First-principles data

Formula; Space group; Theory; Mixing energy relative to Mg2PbS3 and Mg2PbSe3 in the P-3m1 structure [meV atom⁻¹]
Mg2PbSe2S; #12; r2SCAN-L; 5.887